{"formula": "SnSiO4", "sg": "Cmmm", "case": "+1% uniaxial strain along [100]", "xc": "GGA-PBE", "lowest zone-center optical phonon frequency (negative if imaginary) [1/cm]": 147.3, "average electronic part of the relative permittivity": 4.179}
{"formula": "TaNbN2", "sg": "P-6m2", "case": "+3% biaxial strain in the (11-20) plane", "xc": "GGA-PBE", "lowest zone-center optical phonon frequency (negative if imaginary) [1/cm]": 129.2}